formula, symmetry, system, method, remark, CQ(¹¹B) [MHz], net spin within the atom's Voronoi cell [electrons]
BN, F-43m, "C on B's site next to Mg on B's site, charge -1, spin 1/2, about C1 symmetry, nucleus: B with 4 N at 1.50 to 1.58 Å, 2.36 Å from the atom with the most spin", r²SCAN on HSE06 geometries, this charge is never the stable one, -0.41, 0.023